DFT results

formula; system; functional; remark; stable charge with the Fermi level at the VBM of amorphous In2O3 [e]
V_O plus 2 N replacing 2 neighboring O, near the a-HfO2/a-In2O3 heterointerface; 0.0 angstroms inside the HfO2 (amorphous) from interface 1; TASK; "one site in one model; shallow levels aren't counted; involves a charge at which two N have bonded as N2 or its anion; the defect moves or rebonds away from this site; includes a wider rearrangement of the stack; its depth differs with its charge"; 6